DFT results

wurtzite InN [P63mc], Li on In's site; HSE06; distance from the Li atom to its nearest neighbour, N (charge +2): 1.90 Å; displacement of the Li atom from the lattice site (charge +2): 1.01 Å